DFT results

SnGeSe3 (space group #14), two-dimensional structure, layer count 1 by r2SCAN+rVV10 -> energy of cleavage 0.34 J m-2
CrPO5 (space group #85), two-dimensional structure, layer count 1 by rVV10 -> energy of cleavage 0.42 J m-2
Ta2CSeTe (space group #156), two-dimensional structure, layer count 1 by r2SCAN+D3(BJ) -> energy of cleavage 0.56 J m-2
PtS2Cl2 (space group #12), two-dimensional structure, 4-layer-thick film by SevenNet-l3i5+D3(BJ) (machine-learned potential) -> energy of cleavage 0.24 J m-2
AlInSe3 (space group #160), two-dimensional structure, 2-layer-thick film by r2SCAN+D3(BJ) -> energy of cleavage 0.41 J m-2
Sc4C2F3 (space group #164), two-dimensional structure, 2-layer-thick film by BEEF-vdW -> energy of cleavage 0.21 J m-2
HfSe3 (space group P21/m), sheet, 1 layer by HSE06+D3 -> energy of cleavage 0.26 J m-2
AgCrO3F (space group C2/m), sheet, 1 layer by PET-OMat-S+D3(BJ) (machine-learned potential) -> energy of cleavage 0.40 J m-2
RuI3 (space group #162), two-dimensional structure, 2-layer-thick film by r2SCAN+D3(BJ) -> energy of cleavage 0.24 J m-2
NiSe (space group #166), two-dimensional structure, 2-layer-thick film by DFT (LDA) -> energy of cleavage 0.48 J m-2
V2CS2 (space group #164), two-dimensional structure, layer count 1 by rVV10 -> energy of cleavage 0.49 J m-2
BiNO4 (space group #39), two-dimensional structure, layer count 1 by MACE-MPA-0+D3(BJ) (machine-learned potential) -> energy of cleavage 0.05 J m-2
BiSb2GaTe6 (space group #8), two-dimensional structure, layer count 1 by r2SCAN+D3(BJ) -> energy of cleavage 0.32 J m-2
YPSe4 (space group P-1), sheet, 2 layers by r2SCAN+D3(BJ)-ATM -> energy of cleavage 0.24 J m-2
ReMoS2Se2 (space group #6), two-dimensional structure, 2-layer-thick film by r2SCAN+D3(BJ) -> energy of cleavage 0.47 J m-2
W2Se3Te (space group #10), two-dimensional structure, 2-layer-thick film by PET-OMAD-S+D3(BJ) (machine-learned potential) -> energy of cleavage 0.98 J m-2
Hf5SSe9 (space group #8), two-dimensional structure, 2-layer-thick film by PET-OMat-S+D3(BJ) (machine-learned potential) -> energy of cleavage 0.44 J m-2
Mo2W3S7Se3 (space group #8), two-dimensional structure, 2-layer-thick film by r2SCAN+D3(BJ) -> energy of cleavage 0.49 J m-2
Sn2HfS3Se3 (space group #146), two-dimensional structure, 3-layer-thick film by PET-MAD-S 1.6+D3(BJ) (machine-learned potential) -> energy of cleavage 0.32 J m-2
GeSbTe3 (space group #148), two-dimensional structure, layer count 1 by HSE06+D3 -> energy of cleavage 0.22 J m-2
TaCoTe2 (space group P21/c), sheet, 2 layers by r2SCAN+D3(BJ) -> energy of cleavage 0.50 J m-2
CdI2-type TiTe2, two-dimensional structure, 3-layer-thick film by DFT (LDA) -> energy of cleavage 0.35 J m-2
BiAs3S6 (space group P21/m), sheet, 2 layers by rVV10 -> energy of cleavage 0.57 J m-2
CdAt2 (space group #166), two-dimensional structure, 2-layer-thick film by rVV10 -> energy of cleavage 0.30 J m-2
CrS2 (space group #160), two-dimensional structure, 4-layer-thick film by DFT (LDA) -> energy of cleavage 0.19 J m-2
GeBiTe3 (space group #162), two-dimensional structure, 2-layer-thick film by rVV10 -> energy of cleavage 0.38 J m-2
GaIn3Se2S2 (space group #6), two-dimensional structure, layer count 1 by SevenNet-0+D3(BJ) (machine-learned potential) -> energy of cleavage 0.28 J m-2
SnTeS4 (space group C2/m), sheet, 5 layers by rVV10 -> energy of cleavage 0.38 J m-2
MoSSe (space group #59), two-dimensional structure, 4-layer-thick film by rVV10 -> energy of cleavage 0.48 J m-2
Al2Te5 (space group #12), two-dimensional structure, 2-layer-thick film by HSE06+D3 -> energy of cleavage 0.19 J m-2
VMoS4 (space group #8), two-dimensional structure, 2-layer-thick film by r2SCAN+D3(BJ) -> energy of cleavage 0.53 J m-2
V2Se3 (space group #12), two-dimensional structure, layer count 1 by r2SCAN+D3(BJ) -> energy of cleavage 0.48 J m-2